Computed values

Crystal  Space group  Case  Method  Remark  Net spin moment of the cell [μB]  Largest spin moment on one atom [μB]
Hf3Zr2SSe9  P3m1  Bi substituting for Se (site 1 of 9), 1 in 36  HSE06+D3(BJ)  doubtful  0.000  0.000